Calculated properties

CuCo3(11-20) surface [R-3m, No. 166], 6.1 Å thick film | AM05 | magnetic moment per atom: 1.29 μB per atom
Ni6PdFe2 [C2/m, No. 12] | HSE06 hybrid DFT | magnetic moment per atom: 1.27 μB per atom